Simulation summary

At the r²SCAN+U and HSE06 level, CrNa2Cl4 (space group P21/c) shows a static dielectric constant κ of 7.0.